Relaxed structures from a DFT study of these cases:
- bis(ethylcyclopentadienyl)ruthenium adsorbed on a full inhibitor layer of aniline (bound by aniline + OH* → C6H6N* + H2O; 4.9 per nm²) on hydroxylated wurtzite ZnO(0001), with 5.6 bridging OH per nm²
- the reaction [C6H6N]* + Ru(EtCp)2 → EtCp* + [C6H6N]Ru(EtCp) (Ru(EtCp)2 = bis(ethylcyclopentadienyl)ruthenium) at a full inhibitor layer of aniline (bound by aniline + OH* → C6H6N* + H2O; 4.9 per nm²) on hydroxylated wurtzite ZnO(0001), with 5.6 bridging OH per nm²
- the reaction Ru(EtCp)2 → Ru(EtCp)* + EtCp* (Ru(EtCp)2 = bis(ethylcyclopentadienyl)ruthenium) at a full inhibitor layer of aniline (bound by aniline + OH* → C6H6N* + H2O; 4.9 per nm²) on hydroxylated wurtzite ZnO(0001), with 5.6 bridging OH per nm²
- the reaction O-H* + Ru(EtCp)2 → O-Ru(EtCp)* + EtCpH (Ru(EtCp)2 = bis(ethylcyclopentadienyl)ruthenium) at a full inhibitor layer of aniline (bound by aniline + OH* → C6H6N* + H2O; 4.9 per nm²) on hydroxylated wurtzite ZnO(0001), with 5.6 bridging OH per nm²
- bis(ethylcyclopentadienyl)ruthenium adsorbed on a full inhibitor layer of aniline (bound by aniline + OH* → C6H6N* + H2O; 4.9 per nm²), less one molecule per cell, on hydroxylated wurtzite ZnO(0001), with 5.6 bridging OH per nm²
- the reaction O-H* + Ru(EtCp)2 → O-Ru(EtCp)* + EtCpH (Ru(EtCp)2 = bis(ethylcyclopentadienyl)ruthenium) at a full inhibitor layer of aniline (bound by aniline + OH* → C6H6N* + H2O; 4.9 per nm²), less one molecule per cell, on hydroxylated wurtzite ZnO(0001), with 5.6 bridging OH per nm²
- the reaction [C6H5N]H* + Ru(EtCp)2 → [C6H5N]Ru(EtCp)* + EtCpH (Ru(EtCp)2 = bis(ethylcyclopentadienyl)ruthenium) at a full inhibitor layer of aniline (bound by aniline + OH* → C6H6N* + H2O; 4.9 per nm²), less one molecule per cell, on hydroxylated wurtzite ZnO(0001), with 5.6 bridging OH per nm²
- the reaction Ru(EtCp)2 → Ru(EtCp)* + EtCp* (Ru(EtCp)2 = bis(ethylcyclopentadienyl)ruthenium) at a full inhibitor layer of aniline (bound by aniline + OH* → C6H6N* + H2O; 4.9 per nm²), less one molecule per cell, on hydroxylated wurtzite ZnO(0001), with 5.6 bridging OH per nm²

They can include metastable forms and reference structures, such as a clean host or a free molecule. Learned potentials proposed many of the starting structures, and made any amorphous part.

A slab (C50H64N6O66RuZn64), relaxed in r2SCAN+rVV10 with the first 72 atoms held:
251
Lattice="12.9027 0 0 -6.4513 11.174 0 0 0 35" pbc="T T F"
H -0.041 1.796 6
H 6.411 1.796 6
H -1.653 4.59 6
H 4.798 4.59 6
H -3.266 7.383 6
H 3.185 7.383 6
H -4.879 10.177 6
H 1.572 10.177 6
O -0.044 1.796 6.964
O 3.194 1.811 6.997
O 6.407 1.796 6.964
O 9.645 1.811 6.997
O -1.657 4.589 6.964
O 1.581 4.605 6.997
O 4.794 4.589 6.964
O 8.033 4.605 6.997
O -3.27 7.383 6.964
O -0.032 7.398 6.997
O 3.182 7.383 6.964
O 6.42 7.398 6.997
O -4.883 10.176 6.964
O -1.644 10.192 6.997
O 1.569 10.176 6.964
O 4.807 10.192 6.997
Zn 4.696 0.817 7.592
Zn 11.148 0.817 7.592
Zn 1.662 0.919 7.625
Zn 8.113 0.919 7.625
Zn 3.084 3.61 7.592
Zn 9.535 3.61 7.592
Zn 0.049 3.712 7.625
Zn 6.5 3.712 7.625
Zn 1.471 6.404 7.592
Zn 7.922 6.404 7.592
Zn -1.564 6.506 7.625
Zn 4.887 6.506 7.625
Zn -0.142 9.197 7.592
Zn 6.309 9.197 7.592
Zn -3.177 9.299 7.625
Zn 3.275 9.299 7.625
O 1.54 0.836 9.559
O 7.991 0.836 9.559
O 4.808 0.884 9.586
O 11.26 0.884 9.586
O -0.073 3.629 9.559
O 6.379 3.629 9.559
O 3.196 3.677 9.586
O 9.647 3.677 9.586
O -1.686 6.423 9.559
O 4.766 6.423 9.559
O 1.583 6.471 9.586
O 8.034 6.471 9.586
O -3.298 9.216 9.559
O 3.153 9.216 9.559
O -0.03 9.264 9.586
O 6.421 9.264 9.586
Zn 3.163 1.796 10.166
Zn 9.615 1.796 10.166
Zn 1.551 4.59 10.166
Zn 8.002 4.59 10.166
Zn -0.062 7.383 10.166
Zn 6.389 7.383 10.166
Zn -1.675 10.177 10.166
Zn 4.776 10.177 10.166
Zn -0.034 1.787 10.272
Zn 6.417 1.787 10.272
Zn -1.647 4.58 10.272
Zn 4.804 4.58 10.272
Zn -3.26 7.374 10.272
Zn 3.191 7.374 10.272
Zn -4.873 10.168 10.272
Zn 1.578 10.168 10.272
O 9.556 1.813 12.093
O 1.493 4.609 12.147
O -0.04 7.351 12.141
O 6.344 7.413 12.147
O 4.832 10.214 12.135
O -0.018 1.811 12.224
O 3.181 1.785 12.167
O 6.399 1.802 12.218
O 4.778 4.524 12.21
O -1.678 4.569 12.213
O 7.953 4.607 12.163
O -3.281 7.364 12.227
O 3.257 7.387 12.195
O 1.588 10.087 12.193
O -4.857 10.186 12.234
O -1.66 10.15 12.211
Zn 8.018 0.802 12.741
Zn 11.187 0.916 12.707
Zn 4.787 0.867 12.823
Zn 3.096 3.667 12.786
Zn 9.574 3.651 12.769
Zn -1.633 6.436 12.823
Zn 1.618 6.475 12.779
Zn 7.938 6.476 12.782
Zn -0.031 9.183 12.825
Zn 3.262 9.253 12.825
Zn 1.589 0.877 12.894
Zn -0.066 3.665 12.917
Zn 6.397 3.653 12.917
Zn 4.814 6.381 12.864
Zn -3.283 9.217 12.879
Zn 6.404 9.256 12.859
O 7.985 0.627 14.636
O 11.014 1.092 14.618
O 9.504 3.645 14.717
O 2.92 3.724 14.729
O 1.813 6.633 14.709
O 7.822 6.582 14.745
O 4.867 0.84 14.847
O 4.821 6.168 14.799
O -1.599 6.449 14.774
O -0.028 9.107 14.829
O 3.405 9.327 14.76
O 6.452 9.316 14.83
O 1.621 0.938 14.868
O 6.404 3.627 14.915
O -0.163 3.657 14.891
O -3.256 9.152 14.893
Zn -1.62 10.115 15.166
Zn -0.161 1.729 15.387
Zn 9.382 1.82 15.421
Zn 7.996 4.718 15.379
Zn 1.435 4.771 15.441
Zn -3.31 7.243 15.385
Zn 3.426 7.469 15.439
Zn 1.667 10.025 15.438
Zn 4.889 10.462 15.356
Zn 6.577 1.716 15.456
Zn 3.229 1.872 15.469
Zn 4.629 4.35 15.515
Zn -1.862 4.611 15.485
Zn 0.073 7.244 15.458
Zn 6.217 7.428 15.491
Zn -4.848 10.222 15.589
O 9.434 5.595 16.58
O 12.131 0.437 16.809
N 7.943 1.792 17.007
N 4.204 2.796 17.001
N 0.603 5.86 16.95
N 4.789 7.887 16.95
H -0.444 3.376 17.112
H 8.177 7.972 17.133
H 5.01 8.877 17.063
H -0.544 10.76 17.148
H 8.135 0.815 17.248
H 5.137 2.426 17.176
H -0.027 0.046 17.302
N 1.889 9.735 17.329
H 6.78 4.195 17.354
H 1.614 3.262 17.454
H 9.512 5.576 17.542
H 1.267 6.423 17.482
N -4.602 10.573 17.478
H 3.461 5.648 17.631
C -0.931 4.112 17.738
H 2.769 9.358 17.66
H 1.969 0.343 17.834
C -0.395 5.407 17.834
C -0.362 10.21 18.076
C 7.733 2.466 18.224
C 3.531 2.696 18.24
C -4.697 8.274 18.18
C 2.157 2.947 18.341
C 7.107 3.72 18.277
C 4.555 7.404 18.253
C 0.924 9.67 18.296
H 10.583 2.67 18.499
C 3.823 6.232 18.479
C -4.642 9.647 18.483
C -1.949 3.686 18.593
C -0.908 6.256 18.822
H -2.316 10.602 18.837
H 8.127 6.266 18.892
H -0.513 7.261 18.911
C -1.349 10.165 19.048
C 8.176 7.311 19.169
H 5.591 9.023 19.209
H 5.255 2.029 19.345
H 8.558 0.892 19.444
C 8.074 1.865 19.449
C 4.201 2.274 19.398
C 5 8.126 19.368
C 6.787 4.322 19.488
H 6.244 5.26 19.491
C 1.485 2.81 19.55
H 0.421 3.005 19.599
C -2.45 4.541 19.559
C 1.163 9.096 19.565
C -1.901 5.821 19.68
C 3.534 5.807 19.77
H 2.143 8.672 19.768
H 2.955 4.906 19.919
C -4.635 9.994 19.851
H -4.596 11.043 20.125
H 9.656 4.219 20.216
C -1.098 9.584 20.286
H -2.272 6.502 20.436
C 8.193 7.666 20.513
C 0.17 9.06 20.531
C 3.529 2.143 20.604
H 10.662 1.816 20.707
C 2.167 2.417 20.697
C 7.781 2.485 20.657
C 7.125 3.712 20.688
C 4.722 7.695 20.656
C -4.663 9.018 20.836
H 5.618 10.685 20.764
C 3.982 6.536 20.868
H -1.877 9.543 21.037
H 8.158 6.904 21.284
C 11.258 1.455 21.531
H 4.08 1.807 21.475
H 5.085 8.281 21.493
H 0.387 8.602 21.491
C 11.996 0.232 21.563
H 8.083 2.003 21.58
H 1.633 2.299 21.632
H 6.866 4.18 21.63
H -0.558 4.527 21.852
H 3.754 6.201 21.873
H -4.643 9.325 21.876
H 1.305 11.113 22.046
H 2.805 8.892 22.154
H 10.039 3.721 22.55
C 12.628 0.137 22.844
C 11.423 2.126 22.787
C -0.891 4.55 22.891
C 2.715 9.63 22.938
C 1.929 10.82 22.877
Ru 10.482 0.18 23.122
C -1.971 3.493 23.141
H -1.262 5.555 23.105
H 6.793 10.495 23.191
H -0.021 4.367 23.525
C -0.627 1.302 23.595
H 4.826 8.055 23.886
C 8.553 0.35 24.11
H 10.629 3.515 24.192
C 3.383 9.585 24.204
H 8.095 1.292 24.377
H -0.317 1.526 24.606
H 2.685 6.944 24.597
C 4.232 8.463 24.71
C 2.993 10.761 24.929
C 3.385 7.349 25.331
H 4.943 8.847 25.447
H 4.01 6.531 25.693
H 3.333 11.026 25.92
H 2.8 7.729 26.17
